PBEsol on HSE06 geometries run on monoclinic HfO₂ (space group P2₁/c, monoclinic), niobium replacing hafnium complexed with strontium replacing hafnium, charge 0, spin 1/2, about C1 symmetry, nucleus: Sr with 7 O at 2.33 to 2.47 Å, part of the defect, 2.37 Å from the atom with the most spin (remark: this charge is never the stable one; the sign means little, as η is near 1) finished: quadrupole coupling eQVzz/h of ⁸⁷Sr = 64.8 MHz
r2SCAN on HSE06 geometries run on alpha-Al₂O₃ (space group R-3c, rhombohedral), calcium replacing aluminum complexed with nitrogen replacing oxygen, charge -1, spin 1/2, about C1 symmetry, nucleus: Al with 5 O at 1.88 to 1.97 Å and 1 N at 1.96 Å, 1.96 Å from the atom with the most spin finished: quadrupole coupling eQVzz/h of ²⁷Al = -5.36 MHz, net spin on the atom (in its Voronoi cell) = -0.004 electrons
CCSD(T)//ωB97X-D3(BJ) run on gas-phase dissociative electron attachment e⁻ + AcOtBu → CH3C(O)OC(CH3)2⁻ + CH3, parent molecule: tert-butyl acetate (remark: not checked against measurements) finished: thermochemical threshold energy at 0 K = 3.20 eV
r2SCAN+rVV10 run on zinc blende AlN co-doped with 16.7% B and 16.7% Lu on the cation sites, zero external stress, random alloy modelled by one Al₃₂B₈Lu₈N₄₈ SQS finished: mean Bader charge of Al = 2.48 e, mean Bader charge of Lu = 1.93 e, mean Bader charge of B = 2.22 e, mean Bader charge of N = -2.35 e
r2SCAN+rVV10 run on OH adsorbed on hydroxylated monoclinic ZrO2(-111), with 2.3 terminal OH, 2.3 bridging OH and 2.3 H2O per nm², coverage 0.75 × 10¹⁴ cm⁻², molecular state finished: shortest bond from adsorbate O to surface Zr = 2.08 Å, shortest hydrogen bond (O-H···O, from the surface's H to the acceptor) = 1.67 Å, largest change in O-H bond length on adsorption = -0.010 Å
r2SCAN molecular dynamics run on rearranged form of amorphous Si3N4 with NH2 and NH, then modified (added HF: 5.2 per nm²), recoil ejection of NH3 from the surface, kick along the outward normal to the group NH3 as a whole, which has no covalent bonds to the surface and whose N lies 2.21 Å below the highest atom, 1.16 nm² cell at 0 K, one trajectory after a recoil of 0.5899 eV (remark: may be off, as the trajectory didn't conserve energy well; a learned potential made the glass) finished: kinetic energy of the NH3 along the normal (at 181.3 fs) = 0.21 eV, kinetic energy of the NH3 along the normal (at 214.3 fs) = 0.20 eV
ωB97X-D3(BJ) run on first-order saddle point on the gas-phase protolysis pathway from Ta(CH₃)₃Cl₂ + HBr to Ta(CH₃)₂BrCl₂ + CH₄, along the singlet reaction coordinate finished: H-C distance (forming bond) = 1.58 Å, H-C Mayer bond order (forming bond) = 0.21
optB88-vdW//rev-vdW-DF2 run on Ru(acac)2(CO)2 adsorbed on Ru(10-15) precovered with 8.9 H per nm², 1.69 nm² cell, acac: acetylacetonate (remark: the same calculation in rev-vdW-DF2 missed its lab check on clean surfaces; an adsorbed state may be short-lived; it binds differently on the clean surface) finished: change in adsorption energy from the clean surface (positive if weaker) = 1.07 eV
r2SCAN + a Boltzmann size-effect model run on α-WB, monocrystalline with (100) top facet, current flow in the plane of that facet and normal to [010], zero surface specularity (remark: not checked against measurements; its bulk resistivity comes from a calculation that missed its lab check) finished: square-wire resistivity at 295 K (5 nm wide) = 48.7 μΩ cm, square-wire resistivity at 295 K (10 nm wide) = 33.2 μΩ cm, square-wire resistivity at 295 K (20 nm wide) = 25.6 μΩ cm
optB88-vdW//rev-vdW-DF2 run on TaBr* dissociation to Ta* + Br* on Al-terminated Al₃Ta(110) at a preadsorbed I density of 2.9 nm⁻², 1.4 nm² of surface per periodic cell (remark: the same calculation in rev-vdW-DF2 missed its lab check on clean surfaces' barriers; an adsorbed state may be short-lived) finished: activation barrier from the adsorbed reactant = 0.35 eV, reverse activation barrier from the separately adsorbed products = 0.25 eV
rev-vdW-DF2 on r2SCAN+rVV10 geometries run on amorphous phase of LaAlO₃, one H2 molecule, at the bottleneck of one simulation cell, centered 1.73 Å from the nearest atom of the unperturbed glass, shortest guest–host contact H···O 1.53 Å (remark: not checked against measurements; a learned potential made the glass; bonds of the glass change; for the intact gas, which may also react with the glass; the gas reacts beyond the saddle) finished: barrier to permeation (highest point of the easiest path through the glass, relative to the free gas) = 1.39 eV, barrier to diffusion (highest point of the easiest path through the glass, relative to the lowest site) = 1.23 eV
r²SCAN run on TiSi₂ (titanium silicide) (space group Cmcm, orthorhombic), Br bound to the Si vacancy, lowest-energy Si site, Br coordinated by 4 Ti and 8 Si finished: Bader charge of Br = -0.69 e, Bader volume of Br = 18.7 Å³
PBEsol on r2SCAN geometries run on RuSi (ruthenium silicide) (space group Pm-3m, cubic), chromium replacing ruthenium, chemical potentials bounded by the elemental phases or spontaneous vacancy formation, competing compounds not considered (remark: not checked against measurements; may not be converged with the cell's size) finished: solution energy (Ru-rich, Cr from bulk Cr) = 0.26 eV, solution energy (Si-rich, Cr from bulk Cr) = -0.66 eV
r2SCAN+rVV10 run on Q³ α-cristobalite SiO₂(101) surface (4.9 SiOH nm⁻²), loss peak (mostly the O-H stretch of OH bonded to Sn; the lower in wavenumber of 2 such) in the infrared difference spectrum (after less before, reacting groups only, field normal to the surface, 20 cm-1 line width) of the step Sn-O-H* + HfCl4 → Sn-O-HfCl3* + HCl (earlier: SnCl4 binds at O-H and loses Cl as HCl, then H2O replaces the grafted group's Cl with OH, releasing HCl (three times)), cell covering 1.6 square nanometres (remark: such values missed their lab check in r2SCAN+rVV10; the product may have lower forms) finished: harmonic wavenumber = 3758 cm-1
HSE06 ΔSCF on r2SCAN geometries run on amorphous In-Zn oxide (In:Zn = 1:5), O atom (neighbours Zn at 1.98 Å (which has 4 O), Zn at 2.02 Å (4 O), In at 2.18 Å (5 O), In at 2.34 Å (5 O); 2.62 Å from the defect) at an O vacancy holding one H (charge +1; as H on metal; the missing O was bonded to 2 In and 1 Zn; nearest metals Zn at 2.0 Å, In at 2.1 Å, In at 2.5 Å, Zn at 2.8 Å and Zn at 3.2 Å) (remark: not checked against measurements; a learned potential made the glass; without the cell's charged background, about 0.2 eV higher per unit of positive charge) finished: core-level O 1s binding-energy shift (relative to its element's mean in the defect-free film) = -0.11 eV
rev-vdW-DF2 run on MoBr* dissociation to Mo* + Br* on Si-precovered (14.8 nm⁻²) Si-terminated Mo₃Si(110), 1.35 nm² of surface per periodic cell (remark: this method puts whole depositions too far uphill; the surface itself rearranges; the layer has a lower arrangement that the search missed) finished: reaction energy (each species adsorbed separately) = 0.83 eV
binary-encounter-Bethe (BEB) theory on G0W0 levels//ωB97X-D3(BJ) run on gaseous SiCl2BrI, name: bromodichloroiodosilane (remark: not checked against measurements) finished: total electron-impact ionization cross section at 100 eV = 17.4 Å², total electron-impact ionization cross section at 200 eV = 13.0 Å², total electron-impact ionization cross section at 500 eV = 7.26 Å², total electron-impact ionization cross section at 1000 eV = 4.31 Å²
HSE06 run on wurtzite ZnO (space group P63mc), Li on Zn's site next to S on O's site, charge 0, spin 1/2, about Cs symmetry, nucleus: O with 4 Zn at 1.95 to 1.99 Å, 3.29 Å from the atom with the most spin, mean of 2 alike (remark: this charge is never the stable one) finished: principal ¹⁷O hyperfine value (smallest in size) = 1.39 MHz, principal ¹⁷O hyperfine value (middle in size) = 1.51 MHz, principal ¹⁷O hyperfine value (largest in size) = -11.0 MHz, core-polarization part of the isotropic ¹⁷O hyperfine coupling = 3.44 MHz
PBEsol on HSE06 geometries run on wurtzite AlN (space group P63mc), Si on Al's site next to Ti on Al's site, charge +1, spin 1/2, about C1 symmetry, nucleus: Al with 4 N at 1.87 to 1.95 Å, 3.17 Å from the atom with the most spin finished: net spin on the atom (in its Voronoi cell) = 0.011 electrons
HSE06 on r2SCAN geometries run on amorphous Ga-Zn mixed oxide with a molar Ga-to-Zn ratio of 1:2, O atom (bonded to 1 Ga and 2 Zn; 3.50 Å from the defect) at an O vacancy holding one H (charge -1; as H on metal; the missing O was bonded to 1 Ga and 3 Zn; nearest metals Zn at 1.7 Å, Ga at 1.9 Å, Zn at 1.9 Å, Zn at 2.0 Å and Zn at 3.5 Å) (remark: such values missed their lab check; a learned potential made the glass; it may ionize in a larger cell; metals trap two of the electrons, and in HSE06 such forms are almost never as stable as charge +1) finished: quadrupole coupling C_Q of ¹⁷O = 4.78 MHz
HSE06-D3(BJ)//r2SCAN+rVV10 with a ωB97M-V cluster correction run on otherwise H-passivated Ge(001)-2×1 surface, reaction Si3H8(g) → Si2H5* + SiH3* (dissociative adsorption; Si2H5 goes to the Ge atom and SiH3 to the Sn atom) at the two atoms of one dimer (bare Ge and bare Sn), cell cross-section 2.56 nm² parallel to the surface (remark: not checked against measurements) finished: adsorption energy before reaction (negative if bound) = -0.72 eV
r2SCAN+rVV10//rev-vdW-DF2 run on the reaction Sc(Me-amd)3(g) + 3/2 [AlH(CH3)2]2(g) → Al3Sc(s) + 3 CH3CHNCH3(g) + 3/2 C2H4(g) + 3 HCN(g) + 3 H2(g) + 3 CH4(g), Me-amd: N,N'-dimethylacetamidinate (remark: this method missed its lab check, putting depositions too far uphill) finished: reaction free energy with each gas at 1 bar (300 °C) = 0.45 eV, reaction free energy with each gas at 1 bar (400 °C) = -0.96 eV
r2SCAN+rVV10 run on clean In₀.₅Ga₀.₅As(110), etch step *AsH2 + *AsH → *As + AsH3(g) (AsH3 forming from AsH2 and a neighbouring AsH; once the site has reacted with 3 HBr), computational cell spanning 1.46 nm² in the surface plane (remark: its k-points omit Γ, so the gap may be too wide; the alloy is an ordered stand-in; the product's form varies between like surfaces) finished: highest occupied level of the slab (after the step, with any gaseous product gone, relative to vacuum) = -6.22 eV, lowest unoccupied level of the slab (after the step, with any gaseous product gone, relative to vacuum) = -4.60 eV
r2SCAN on HSE06 geometries run on HfSiO₄ (space group I4₁/amd, tetragonal), boron replacing silicon complexed with fluorine replacing oxygen, charge -1, spin 1/2, about Cs symmetry, nucleus: O with 1 Si at 1.65 Å and 2 Hf at 2.10 to 2.11 Å, 2.66 Å from the atom with the most spin (remark: this charge is never the stable one) finished: quadrupole coupling eQVzz/h of ¹⁷O = -2.32 MHz, net spin on the atom (in its Voronoi cell) = 0.055 electrons
DD-PBE0 + transition-state theory with r2SCAN prefactors run on hydrogen interstitial (H_i) in a-In-Ga-Zn-O with In:Ga:Zn = 5:1:6, structure 7, 162 atoms per cell (remark: a learned potential made the glass; the activation energy is too high, to judge by measurements) finished: log10 of the defect's diffusivity in cm²/s (at 200 °C, Fermi level at the conduction band minimum, with trapping at charge -1) = -13.1
r2SCAN+rVV10 run on nonpolar layered hexagonal Al₀.₇₅Sc₀.₂₅N with its layers held flat and calcium substituting for 2.08% of the cations and oxygen for 2.08% of the anions, zero external stress, random alloy modelled by one Al₃₅Sc₁₂CaN₄₇O SQS finished: effective coordination number of N = 4.6, mean bond length of N = 1.999 Å, effective coordination number of O = 3.7, mean bond length of O = 2.017 Å
HSE06 run on 4H-SiC, germanium replacing silicon complexed with oxygen replacing carbon, energetically preferred configuration in each charge state (remark: not checked against measurements) finished: lowest principal value of the elastic dipole (positive if it expands the crystal) (charge +2, Fermi level at the valence band top) = -2.2 eV, middle principal value of the elastic dipole (positive if it expands the crystal) (charge +2, Fermi level at the valence band top) = 4.7 eV, highest principal value of the elastic dipole (positive if it expands the crystal) (charge +2, Fermi level at the valence band top) = 4.7 eV
r2SCAN+rVV10 run on amorphous phase of GeS₂, reaction Ge-S + HBr → Ge-Br + H-S of one molecule with one Ge-S bond, in the cleavage product of an individual 2.21 Å Ge–S bond chosen for a low-lying transition state, target Ge bearing 4 S, departing S shared by 2 Ge, bridging angle 99° (remark: a learned potential made the glass; the attacked bond doesn't fully break) finished: distance from the attacked Ge to the leaving S = 2.44 Å, distance from the attacked Ge to the molecule's Br = 2.51 Å, distance from the molecule's Br to the transferred H = 2.81 Å, distance from the leaving S to the transferred H = 1.35 Å
r²SCAN run on amorphous In-Ga-Zn oxide (In:Ga:Zn = 1:3:2), In atom (bonded to 6 O; 2.04 Å from the defect) at an O vacancy (charge +2; the missing O was bonded to 1 In, 2 Ga and 1 Zn; nearest metals In at 2.0 Å, Ga at 2.3 Å, Zn at 2.4 Å, Ga at 2.4 Å and In at 2.7 Å) (remark: not checked against measurements; a learned potential made the glass; includes a lasting rearrangement of the glass; without the cell's charged background, about 0.2 eV higher per unit of positive charge; with the core hole its sign may differ) finished: initial-state In 1s binding-energy shift (relative to its element's mean in the defect-free film) = -0.04 eV, initial-state In 1s binding-energy shift (relative to the same atom without the defect) = -0.01 eV
rev-vdW-DF2//r2SCAN+rVV10 run on bare hexagonal La2O3(0001), reaction LaCl3* + CO(g) → LaCl3(CO)* at a top La atom (originally bonded to 6 O), 1.20 nm² cell (remark: not checked against measurements; a state may be metastable) finished: reaction energy of the ligand's uptake = -0.04 eV
r²SCAN run on amorphous Ga-Zn mixed oxide with a molar Ga-to-Zn ratio of 5:1, Ga atom (with a share of the trapped electrons; neighbours O at 1.85, 1.90 and 1.95 Å; nearest metal Ga at 2.39 Å; 1.49 Å from the defect) at an O vacancy (charge 0; the missing O was bonded to 3 Ga; nearest metals Ga at 1.5 Å, Ga at 1.6 Å, Ga at 2.8 Å, Ga at 3.1 Å and Ga at 3.7 Å) (remark: a learned potential made the glass) finished: gain of s electrons in the atom's sphere (relative to the same atom without the defect) = 0.10
HSE06 on r2SCAN geometries run on amorphous In-Zn mixed oxide with a molar In-to-Zn ratio of 2:1, O atom (bonded to 2 In and 2 Zn; 3.35 Å from the defect) at interstitial H (charge -1; as H on metal; nearest metals In at 1.8 Å, In at 2.0 Å, Zn at 2.9 Å, Zn at 3.1 Å and In at 3.4 Å) (remark: such values missed their lab check; a learned potential made the glass; usually not the lowest form at this charge) finished: quadrupole coupling C_Q of ¹⁷O = 2.02 MHz